DFT results

| Crystal | Space group | System | Functional | ħω_p (r2SCAN, incl. any SOC correction) [eV] |
|---|---|---|---|---|
| rhombohedral Ca2Th2N3 | R-3m | spin-orbit: if heavy | the bands' velocities (r2SCAN, with PBEsol's spin-orbit correction) | 3.44 |
| rhombohedral Sc2BiS | R-3m | - | the bands' velocities (r2SCAN, with PBEsol's spin-orbit correction) | 3.36 |
| monoclinic Ni2PdSn4 | C2/m | spin-orbit: if heavy | the bands' velocities (r2SCAN, with PBEsol's spin-orbit correction) | 4.63 |
| tetragonal SrZrSb | P4/nmm | spin-orbit: if heavy | the bands' velocities (r2SCAN, with PBEsol's spin-orbit correction) | 2.47 |
| rhombohedral Ca2Lu3N4 | R-3m | spin-orbit: if heavy | the bands' velocities (r2SCAN, with PBEsol's spin-orbit correction) | 1.96 |
| CaPt2AuO6 | Cmmm | - | the bands' velocities (r2SCAN, with PBEsol's spin-orbit correction) | 2.18 |
| hexagonal TaRu7 | P-6m2 | - | the bands' velocities (r2SCAN, with PBEsol's spin-orbit correction) | 5.70 |
| RaBa4Nb2O9 | I4mm | spin-orbit: if heavy | the bands' velocities (r2SCAN, with PBEsol's spin-orbit correction) | 2.72 |
| orthorhombic Y3BiTe2 | Immm | spin-orbit: if heavy | the bands' velocities (r2SCAN, with PBEsol's spin-orbit correction) | 4.59 |
| tetragonal BiIn3Te2 | I4/mmm | - | the bands' velocities (r2SCAN, with PBEsol's spin-orbit correction) | 5.28 |
| W2RhPt3 | C2 | - | the bands' velocities (r2SCAN, with PBEsol's spin-orbit correction) | 5.81 |
| hexagonal LiHf3B8 | P6/mmm | spin-orbit: if heavy | the bands' velocities (r2SCAN, with PBEsol's spin-orbit correction) | 3.83 |
| Sc3HfN4 | Cmmm | spin-orbit: if heavy | the bands' velocities (r2SCAN, with PBEsol's spin-orbit correction) | 5.16 |
| tetragonal Ag2CuSbTe4 | I-42m | - | the bands' velocities (r2SCAN, with PBEsol's spin-orbit correction) | 1.52 |
| tetragonal ordered TaW0.5Mo1.5 | P4mm | spin-orbit: if heavy | the bands' velocities (r2SCAN, with PBEsol's spin-orbit correction) | 6.39 |
| CsHf3Bi4Te | P6/mmm | spin-orbit: if heavy | the bands' velocities (r2SCAN, with PBEsol's spin-orbit correction) | 2.97 |
| hexagonal CsHf3Bi5 | P6/mmm | spin-orbit: if heavy | the bands' velocities (r2SCAN, with PBEsol's spin-orbit correction) | 3.41 |
| cubic InTe | Fm-3m | spin-orbit: if heavy | the bands' velocities (r2SCAN, with PBEsol's spin-orbit correction) | 6.57 |
| Hf2AlN MAX phase | P63/mmc | spin-orbit: if heavy | the bands' velocities (r2SCAN, with PBEsol's spin-orbit correction) | 4.26 |
| L12 TaIr3 | Pm-3m | spin-orbit: if heavy | the bands' velocities (r2SCAN, with PBEsol's spin-orbit correction) | 5.07 |
| PtTe | R-3m | spin-orbit: if heavy | the bands' velocities (r2SCAN, with PBEsol's spin-orbit correction) | 5.43 |
| rhombohedral RbY4BiTe4 | R3m | spin-orbit: if heavy | the bands' velocities (r2SCAN, with PBEsol's spin-orbit correction) | 2.91 |
| VWMo | P3m1 | spin-orbit: if heavy | the bands' velocities (r2SCAN, with PBEsol's spin-orbit correction) | 6.56 |
| hexagonal Lu2Th3Sn3B | P63/mcm | spin-orbit: if heavy | the bands' velocities (r2SCAN, with PBEsol's spin-orbit correction) | 1.98 |